DFT results

[r2SCAN+rVV10//rev-vdW-DF2] N loss from TaNF* to give TaF* and N* on N-terminated ε-TaN(10-11) (remark: the same calculation in rev-vdW-DF2 missed its lab check; the saddle has no imaginary mode on a rigid slab): reaction barrier measured from the adsorbed reactant = 1.48 eV
[r2SCAN+rVV10//rev-vdW-DF2] CH4* dissociation to CH3* + H* on CH/Rh(111) with 4.0 CH species/nm², slab area 1.01 × 10⁻¹⁴ cm² per cell (remark: the same calculation in rev-vdW-DF2 missed its lab check on clean surfaces' barriers; the slab's lower magnetic state isn't used): reaction barrier measured from the adsorbed reactant = 0.59 eV, reverse reaction barrier with respect to separately adsorbed products = 0.57 eV, apparent activation barrier, referenced to the gas-phase reactant = 0.37 eV, transition-state destabilization relative to the clean surface, both energies referenced to the gas (positive = less stable) = 0.00 eV
[rev-vdW-DF2] the reaction Ir(hfac)(CO)2* → Ir(hfac)(CO)* + CO* on Ir(211), hfac: hexafluoroacetylacetonate (remark: this method missed its lab check): reaction barrier measured from the adsorbed reactant = 0.02 eV, apparent activation barrier, referenced to the gas-phase reactant = -4.18 eV
[optB88-vdW//rev-vdW-DF2] the reaction cyclo[CCHCHCHCH]* → CHCHCHCHC* on W(110) (remark: the same calculation in rev-vdW-DF2 missed its lab check): reaction barrier measured from the adsorbed reactant = 0.42 eV
[optB88-vdW//rev-vdW-DF2] the reaction CH3OH* → CH2OH* + H* on Pt(111) (remark: the same calculation in rev-vdW-DF2 missed its lab check): reaction barrier measured from the adsorbed reactant = 0.73 eV, apparent activation barrier, referenced to the gas-phase reactant = 0.13 eV
[r2SCAN+rVV10//rev-vdW-DF2] dissociation of adsorbed CNH into CN* and H* on Si-terminated TaSi2(10-12) (remark: the same calculation in rev-vdW-DF2 missed its lab check; the surface itself rearranges; the barrier may be far too high, as the path may not begin at the reactant's lowest pose): reaction barrier measured from the adsorbed reactant = 1.40 eV
[r2SCAN+rVV10//rev-vdW-DF2] surface reaction CH2CHCCH_ads → CH2CHCC_ads + H_ads on single-crystal Ru(10-15) (remark: the same calculation in rev-vdW-DF2 missed its lab check): reaction barrier measured from the adsorbed reactant = 0.18 eV, apparent activation barrier, referenced to the gas-phase reactant = -4.42 eV
[RPBE//rev-vdW-DF2] Ti(C2H5)Br3* → TiBr3* + C2H5* on Al-terminated Al3Ti(110): reaction barrier measured from the adsorbed reactant = 0.44 eV